Simulation summary

- 4H-SiC (P63mc) with a substitutional Bi concentration of 1.3×10²¹/cm³ (2.78% of C lattice sites), neutral dopant in a periodic supercell, hexagonal site with 4 Si neighbors, undoped r2SCAN lattice parameters, 3m site symmetry, without SOC: TASK on r²SCAN geometries (remark: not checked against measurements; another form is close in energy, and other methods may prefer it; the valence band edge is ill-defined) calculated mean energy of the minority-spin Bi p level in the gap (above the valence band edge) 0.33 eV, calculated bottom of the minority-spin Bi p level in the gap (above the valence band edge) -0.37 eV, calculated top of the minority-spin Bi p level in the gap (above the valence band edge) 1.02 eV, filling of the minority-spin Bi p level in the gap 100 %, share on Bi of the minority-spin Bi p level in the gap 31 %